Task: estimate the DFT (LDA) result for LiICl₂ (P6₃/mmc) (remark: doubtful: the gap is so narrow that the bands may be inverted).
Answer: harmonic average of the effective mass of holes over crystal directions 0.765 m_e

Task: estimate the DFT (r2SCAN) result for Cu2CaGeTe4 (I-4) (remark: doubtful: the gap is so narrow that the bands may be inverted).
Answer: harmonic average of the effective mass of holes over crystal directions 0.178 m_e

Task: estimate the DFT (r2SCAN) result for BaSnZrTiO₆ (P4mm) (-1.5% biaxial strain in the (001) plane).
Answer: harmonic average of the effective mass of holes over crystal directions 0.732 m_e, strain energy Es 3.271 meV per atom and mean biaxial stress (tension positive) -2.530 GPa

Q: What does DFT (r2SCAN) give for BaLaS2F (P4/nmm)?
A: The harmonic average of the effective mass of holes over crystal directions is 1.718 m_e.

Q: What does DFT-PBEsol give for BaPbSn₂O₆ (Amm2)?
A: The harmonic average of the effective mass of holes over crystal directions is 1.332 m_e.

Task: estimate the mTASK result for RbCrTeO6 (P312) (at 5 GPa) (remark: doubtful).
Answer: harmonic average of the effective mass of holes over crystal directions 2.803 m_e

Q: What does DFT (r2SCAN) give for Cs₂Na₂HfSe₄ (C222)?
A: The harmonic average of the effective mass of holes over crystal directions is 1.416 m_e.

Task: estimate the DFT-PBEsol result for HfGa₂F₈ (C2/m).
Answer: harmonic average of the effective mass of holes over crystal directions 1.551 m_e